First-principles data

With EAM (force field), we obtain for CoCu2 (space group I4/mmm) a G_VRH of 56.49 GPa, a Young's modulus E in the Hill approximation of 147.8 GPa, a second-order elastic constant C11 of 234.5 GPa, a second-order elastic constant C12 of 50.98 GPa, a second-order elastic constant C13 of 106.3 GPa and a second-order elastic constant C33 of 162.4 GPa.
Calculations on the (100) surface of CaPd2As2 (space group I4/mmm) (6.4 Å film) with r2SCAN yield an average nearest-neighbour interatomic distance of 2.582 Å, a separation of the film's two opposite outermost atomic planes of 4.710 Å and a minimum nearest-neighbour distance of 2.435 Å.
Calculations on a free-standing 2D crystal of ordered Sr0.5Ca0.5CdBr4 with LDA yield an E_vac − E_CBM of 4.57 eV.
With LDA, we obtain for a neutral N self-interstitial in hexagonal ordered W0.25Mo0.75N (space group P-6m2) (32-site supercell) a density of states N(E) averaged over approximately EF ± 0.4 eV of 0.360 states/eV per atom.
Calculations on In on the Sn site in cubic TiSnBa2O6 (space group Fm-3m) (site fraction 1/4) with r2SCAN (remark: doubtful) yield a cell spin magnetic moment of 0.329 μ_B and a largest atomic spin magnetic moment of 0.029 μ_B.
With SevenNet-0 (machine-learned potential), we obtain for Al on the Sn site in rhombohedral SnInCo3S2 (space group R-3m) (site fraction 1/4) a substitution energy E_sub of -0.26 eV.
Calculations on a neutral vacant Ag site in 3R-AlAgO2 (supercell size: 28 atoms, reference: pure elements) with SevenNet-l3i5 (machine-learned potential) yield an E_f of 0.65 eV.
With PBEsol, we obtain for monoclinic ordered Ga0.5Al0.5As0.25Sb0.75 (space group Cm) an orientationally averaged effective hole mass (harmonic average) of 0.100 m_0, a G_VRH of 32.31 GPa, a Young's modulus E in the Hill approximation of 81.45 GPa, a polycrystalline Poisson's ratio ν (Hill average) of 0.260, an empirical-model Hv of 4.879 GPa and a polycrystalline longitudinal sound velocity of 4.541 km s⁻¹.
With LAK, we obtain for monoclinic ordered Hf2Zr0.5Ti0.5N2 (space group Pm) (remark: doubtful: it includes the strain energy of another functional's geometry) an E_f of -1.52 eV atom⁻¹.
With r2SCAN, we obtain for rhombohedral GaAgNBr(11-20) surface (space group R3m) (10.0 Å thick) a surface energy of 0.27 J m⁻².
With MEAM (force field), we obtain for monoclinic Cu5Pt(100) surface (space group C2/m) (15.7 Å thick) a surface energy of 1.26 J m⁻².
With LDA, we obtain for the (11-20) surface of HgMg3S2Se2 (space group P3m1) (10.4 Å film) (remark: doubtful: it includes the strain energy of another functional's geometry) a surface energy of 0.51 J m⁻².